With r2SCAN+rVV10, we obtain for rhombohedral CdPbPo$_2$ [R$\bar{3}$m] a shear modulus of 19 GPa and a Young's modulus of 51 GPa.
Calculations on LaPtAu [P-62m] with r2SCAN+rVV10 yield a shear modulus of 29 GPa and a Young's modulus of 80 GPa.
With r²SCAN, we obtain for hexagonal Cu$_5$Gd [P6/mmm] a shear modulus of 45 GPa and a Young's modulus of 120 GPa.
With r2SCAN+rVV10, we obtain for tetragonal ordered PtSe$_{0.75}$S$_{0.25}$ [P$\bar{4}$2m] a shear modulus of 25 GPa and a Young's modulus of 71 GPa.